Formula  Symmetry  System  Method  Remark  Result
amorphous In-Ga-Zn-O (In:Ga:Zn = 3:1:2)  -  Ga atom (bonded to 4 O; 3.89 Å from the defect) (the higher in coupling of 2 such) at an O vacancy holding two H (charge 0; as two H on metals; the missing O was bonded to 4 In; nearest metals In at 1.9 Å, In at 2.2 Å, In at 2.4 Å, In at 2.4 Å and Ga at 3.4 Å)  r2SCAN meta-GGA  such values missed their lab check; a learned potential made the glass  quadrupole coupling C_Q of ⁷¹Ga 21.0 MHz; field-gradient asymmetry η 0.86
Al–ligand bond scission on Al-terminated Al₃Ti(110) (Al(N(CH₃)₂)F₂* → AlF₂* + N(CH₃)₂*)  -  -  optB88-vdW//rev-vdW-DF2  the same calculation in rev-vdW-DF2 missed its lab check  activation barrier from the adsorbed reactant 0.98 eV; energy of the transition state relative to the gas-phase reactant -1.54 eV
substitutional N on an O site near the amorphous Al₂O₃/amorphous InGaZnO₄ interface  -  a-InGaZnO₄ side of interface 1, d = 6.5 Å  HSE06 hybrid DFT  one site in one model; shallow levels aren't counted; includes a wider rearrangement of the stack  stable charge with the Fermi level at the VBM of amorphous InGaZnO4 4 e; stable charge with the Fermi level at the CBM of amorphous InGaZnO4 -1 e
P4mm BaTiO₃(001) ferroelectric capacitor with SrO-terminated SrVO₃(001) top and bottom electrodes in short circuit  -  17 cation layers, TiO₂-terminated, cubic perovskite SrVO₃ strained to match the film, abrupt interfaces, single domain  LDA on r2SCAN+rVV10 geometries  the same calculation in HSE06 missed its lab check; sensitive to spin; carriers spilled into the film in r2SCAN+rVV10, so barriers and fields reflect a pinned band edge, not the interface  electron barrier (interface that the polarization points away from) 0.26 eV; electron barrier (interface that the polarization points toward) -0.26 eV; hole barrier (interface that the polarization points away from) 1.50 eV; hole barrier (interface that the polarization points toward) 2.02 eV
ZrSi2  Cmcm  (110) surface, outer planes as cut: Si/Si/Zr/Zr at depths of 0.0/0.7/1.2/2.0 Å, axes: 3.7 × 14.8 × 3.7 Å  optB88-vdW//rev-vdW-DF2  not checked against measurements  surface energy 2.25 J/m2
initially bare monoclinic ZrO2(-111), after replacing 6.8 O per nm² by 2 Br each  -  1.33 nm² cell  r2SCAN+rVV10  a rebuilt layer, which a real surface needn't reach; from a provisional projection  mean ICOHP of the intact back bonds to O before the modification (lifted surface Zr bonded to 4 Br of the added atoms) -4.88 eV; mean ICOHP of the intact back bonds to O after the modification (lifted surface Zr bonded to 4 Br of the added atoms) -5.70 eV
3C-GaP  -  Y at the Ga position, charge state 0, 1×10²⁰ defects per cm³  HSE06 (partly with r2SCAN force constants) + T-matrix and Boltzmann transport  the same calculation in r2SCAN missed its lab check; from a small supercell, whose images affect the defect strongly  mean phonon-defect scattering rate from the mass change alone (0.5 THz) 0.00068 ns⁻¹; mean phonon-defect scattering rate from the mass change alone (1 THz) 0.013 ns⁻¹; mean phonon-defect scattering rate from the mass change alone (1.5 THz) 0.087 ns⁻¹; mean phonon-defect scattering rate from the mass change alone (2 THz) 0.47 ns⁻¹; mean phonon-defect scattering rate from the mass change alone (3 THz) 7.6 ns⁻¹
hydroxylated α-Al2O3(0001), with 15.3 bridging OH per nm²  -  C atom (in C6H15O3Si; bonded to 2 H, O and C; one of 3 alike) of the adsorbed product of the step O-H* + Si(OEt)4 → O-Si(OEt)3* + EtOH, coverage 0.73 per nm²  r2SCAN+rVV10  the product may have lower forms  shortest bond length C-H 1.09 Å; longest bond length C-H 1.10 Å; bond length C-O 1.43 Å; bond length C-C 1.51 Å; height above the adsorbate-free surface's top heavy atom 3.0 Å
initially clean Rh(111) after adsorption of 8.0 H atoms per nm²  -  reaction H(g) → H(surface), A = 0.75 nm² per surface cell  RPBE//r2SCAN+rVV10  r2SCAN+rVV10 missed its lab check; its electronic state is in doubt; r2SCAN+rVV10's magnetism here may be an artefact  mean reaction energy (from zero up to this coverage) -2.64 eV
gas-phase dissociative ionization e⁻ + InMe(OSiH3) → In(OSiH3) + CH3⁺ + 2 e⁻  -  -  B2GP-PLYP-D3(BJ)//ωB97X-D3(BJ)  not checked against measurements  thermochemical threshold energy at 0 K 10.22 eV
ordinary oxygen site in the vicinity of the interface of amorphous SiO₂ on amorphous InGaZnO₄  -  5.6 Å into the amorphous SiO2 from interface 2, total charge +1, reaction: among the atoms of O-H, a step that breaks O-H and forms O-H  r2SCAN meta-GGA  one path at one site in one model; a more direct path may be much lower; not checked against measurements  forward barrier 0.47 eV
unimolecular decomposition of MoBr(CO)₃(g) to Mo(CO)₃(g) and Br(g)  -  -  PBE0-D3(BJ)//ωB97X-D3(BJ)  not checked against measurements  bond dissociation energy at 0 K 3.05 eV